Calculated properties

We ran r2SCAN on Mg3Ga2P4 in R-3m and found that its net magnetic moment is 0.00 μB/atom.

When Co6O7(OH)5 in P1 is calculated with r2SCAN+U, the volume is 7.3 Å³/atom.

When the (001) CsMgBi surface in P4/nmm is calculated with r2SCAN+rVV10, the surface energy is 0.16 J/m2.

We ran r2SCAN on Sr3(BO3)P in P6_3/mmc and found that its formation energy is -2.57 eV/atom.

We ran HSE06 on Na3CuGa4Si8O24 in P2 and found that its calculated band gap is 3.53 eV.

When the (11-20) CoNi2CuGa6 surface in P3m1 (spin-unpolarized) is calculated with r2SCAN, the surface energy is 1.34 J/m2.

We ran r2SCAN on CaBiZnVO6 in Ama2 and found that its net magnetic moment is 0.00 μB/atom.

We ran r2SCAN on the (100) Ni3Al2Si3 surface in P4/nmm (spin-unpolarized) and found that its surface energy is 1.54 J/m2.

When Al7O9N in C2/m is calculated with HSE06, the calculated least direct gap is 6.26 eV.

When Hf11Au6N6 in Pmmn is calculated with r2SCAN, the density is 15.28 g/cm³, the energy above competing phases is 30 meV/atom, the cohesive energy is 6.45 eV/atom and the states at Fermi level is 0.32 per eV per atom.

We ran r2SCAN+rVV10 on Ti17N18 in P3m1 and found that its bulk modulus is 295 GPa.

When the (010) MgBeSi2N4 surface in Pc is calculated with r2SCAN, the adsorption energy of whole CH4 in r2SCAN is -0.24 eV.

When K3Pd8Hg in R3m is calculated with r2SCAN, the density is 8.16 g/cm³, the cohesive energy is 3.06 eV/atom and the states at Fermi level is 0.715 per eV per atom.

When AuSnO4 in Cmmm is calculated with r2SCAN, the bulk modulus is 202 GPa.

We ran HSE06 on Cs2Mg2RhSb3O12 in P-4 and found that its calculated least direct gap is 3.12 eV.

We ran HSE06+D3 on W4(N2)(N3Br)(N3)22 in P1 and found that its calculated least direct gap is 2.59 eV and its density is 2.47 g/cm³.

When Ca3B2N4 in Cmce is calculated with r2SCAN, the bulk modulus is 93 GPa.

We ran r2SCAN on Y2Ti3O9 in Pnma and found that its formation energy is -3.55 eV/atom.

We ran r2SCAN on the (01-12) Ag4GaTa3O12 surface in R-3 and found that its surface energy is 1.00 J/m2.

We ran r2SCAN+rVV10 on ScSiSe in P4/nmm and found that its bulk modulus is 89 GPa.

When chalcopyrite BeSiN2 in I-42d is calculated with a calculation of effective masses (r2SCAN on HSE06's structure, without spin-orbit coupling), the density-of-states mass of the electrons is 0.40 mₑ, the density-of-states mass of the holes is 5.20 mₑ, the mean hole mass is 1.10 mₑ, the electrons' least distance to the next band, among the states near their edge is 0.00 eV, the electron mass in the lightest direction is 0.31 mₑ and the electron mass in the heaviest direction is 0.53 mₑ.

We ran r2SCAN on Ti36Si17BiN18 in P-6m2 and found that its bulk modulus is 188 GPa.

We ran HSE06 on Al4SbSiTe3 in C2/m and found that its calculated least direct gap is 1.47 eV and its calculated band gap with spin-orbit coupling is 1.24 eV.

When VPt2N in R3m is calculated with r2SCAN, the net magnetic moment is 0.00 μB/atom.

When BaMgGe in P4/nmm is calculated with r2SCAN, the density is 4.51 g/cm³, the cohesive energy is 3.19 eV/atom and the states at Fermi level is 0.076 per eV per atom. When it is measured, the density is 4.56 g/cm³ (anti-PbFCl type, from cell volume, X-ray).

When the (001) Sc5SiS4 surface in I4/m is calculated with r2SCAN, the adsorption energy of whole N2 in r2SCAN is -0.43 eV.

When TaMnSb in P4/nmm is calculated with r2SCAN, the net magnetic moment is 0.00 μB/atom.

We ran r2SCAN+rVV10 on MgNiCu2Sb2 in I2_12_12_1 and found that its shear modulus is 38 GPa and its Young's modulus is 101 GPa.

When GeSb2Te in R3m is calculated with r2SCAN+rVV10, the volume is 29.8 Å³/atom.

When KCoO2 in P6_3/mmc is calculated with r2SCAN, the bulk modulus is 147 GPa.

We ran HSE06 on LaYCu6Ga4Rh4O24 in P23 and found that its calculated band gap is 1.19 eV.

When InGe4SbTe6 in P-3m1 is calculated with r2SCAN+rVV10, the density is 6.36 g/cm³, the energy above competing phases is 81 meV/atom, the cohesive energy is 3.13 eV/atom and the states at Fermi level is 0.07 per eV per atom.